DFT results

Within r²SCAN, the interface between Ho and BP(110) is found to have a specific interfacial energy of -1.99 J m-2.
Within r²SCAN, the interface between Rh₂Si and ZnS(110) is found to have a specific interfacial energy of 1.32 J m-2.